First-principles data

compound  space group  system  method  remark  formation enthalpy [eV per atom]  measured
MgCd2Hg3Te6  P3m1  -  PET-MAD-S 1.6 (machine-learned potential)  -  -0.5  -
ZrHf₅C₃N₃  Cm  -  LDA  -  -1.5  -
Ta2Si  I4/mcm  -  PET-OMAD-S (machine-learned potential)  -  -0.6  formation enthalpy = -125.6 kJ/mol (tetragonal)
LiGeSi  R3m  -  PBE  -  -0.1  -
SnZrSe₃S  -  sheet  PET-MAD-S 1.6 (machine-learned potential)  -  -1.0  -
Si2GeO6  C222  -  r2SCAN  doubtful: it includes the strain energy of another functional's geometry  -2.6  -
Al₈CuRh₂Co  Cmmm  -  PBE  -  -0.5  -
ordered AlP₀.₇₅As₀.₂₅  Pm  -  LDA  -  -0.6  -
WSeTe  R3m  -  PBE+D3(BJ)  -  -0.3  -
ScGe₂SbSe₅  P3m1  -  PBE  doubtful: it includes the strain energy of another functional's geometry  -0.6  -
Ga₂TaScSi₂  C2  -  PBE  -  -0.3  -
Ge2TiSiN4O2  P1  -  SevenNet-l3i5 (machine-learned potential)  -  -1.1  -